Computed values

r2SCAN meta-GGA gives monoclinic Cd2Si2AsP3 in No. 5 a lattice thermal conductivity along a at 300 K by the Boltzmann equation in r2SCAN of 9.83 W/(m K), a lattice thermal conductivity along b at 300 K by the Boltzmann equation in r2SCAN of 9.97 W/(m K), a lattice thermal conductivity along c at 300 K by the Boltzmann equation in r2SCAN of 10.44 W/(m K), a free path beyond which half of the heat is carried at 300 K by the Boltzmann equation in r2SCAN of 363.2 nm, a mean lattice thermal conductivity with one isotope of each element at 300 K by the Boltzmann equation in r2SCAN of 10.20 W/(m K) and a share of the heat-carrying phonons' scattering that is by four-phonon collisions at 300 K by the Boltzmann equation in r2SCAN of 9.7 %.
r²SCAN+rVV10 predicts that ZnNb2SbTe3 in Pm has a volume of 25 Å³/atom.
r²SCAN+rVV10 gives rhombohedral Sr3Pd2 in No. 148 a net moment of 0.0 μB/atom.
HSE06 hybrid DFT predicts that Cu2MgSnSe4 in I-42m has a calculated band gap of 1.0 eV.
r²SCAN+rVV10 predicts that rhombohedral CuGePS in No. 160 has an energy of formation of -0.3 eV/atom.
G₀W₀@r²SCAN, with spin-orbit coupling where it matters, averaged at 300 K, over all directions predicts that rhombohedral Cd5SeS4 in No. 160 has a mean electron mass by G0W0 of 0.165 mₑ.
r2SCAN meta-GGA gives orthorhombic La2InO in No. 63 an energy of formation of -1.8 eV/atom.
DFT (PBEsol) gives tetragonal Sc4CSb2 in No. 139 a shear modulus of 45 GPa and a Young's modulus of 114 GPa.
r2SCAN meta-GGA gives orthorhombic HoPtAl in No. 62 a phonon-limited resistivity at 300 K along the best direction in r2SCAN of 25.52 μΩ cm.
HSE06 hybrid DFT predicts that thortveitite-type calcium pyroarsenate has a calculated band gap of 5.8 eV.
B3LYP predicts that tetragonal CaBeGe2As4 in No. 82 has a net moment of 0.0 μB/atom.
r2SCAN meta-GGA gives tetragonal ScTa4C4 in No. 87 a net moment of 0.0 μB/atom.